Calculated properties

Task: estimate the r2SCAN+D4 result for monoclinic ordered In$_{0.5}$Al$_{0.25}$Ga$_{0.25}$As$_{0.5}$Sb$_{0.5}$ in Pm, no. 6.
Answer: atomic volume 28.3 Å³ per atom

Q: What does PBEsol give for rhombohedral ordered EuSe$_{0.25}$Te$_{0.75}$ in R$\bar{3}$m, no. 166?
A: The atomic volume is 31.0 Å³ per atom.

Q: What does rVV10 give for Hf2S4BrCl3 in P1?
A: The atomic volume is 24.3 Å³ per atom.

Task: estimate the LDA result for cubic Sc$_3$SiC in Pm$\bar{3}$m, no. 221.
Answer: atomic volume 16.4 Å³ per atom

Q: What does AM05 give for monoclinic CdSbO$_2$I in P2$_1$/m, no. 11?
A: The atomic volume is 20.6 Å³ per atom.

Task: estimate the LDA result for trigonal Bi$_2$Ni$_2$LaMg in P$\bar{3}$m1, no. 164.
Answer: atomic volume 20.6 Å³ per atom

Task: estimate the r2SCAN result for rhombohedral ordered Al$_{0.25}$Sc$_{0.25}$In$_{0.5}$N in R$\bar{3}$m, no. 166.
Answer: atomic volume 11.3 Å³ per atom

Q: What does LDA give for orthorhombic ZnAu$_2$Ba$_2$ in Immm, no. 71 (remark: doubtful: it relaxed to a cell whose proportions differ from the given one's by over 8%)?
A: The atomic volume is 27.2 Å³ per atom.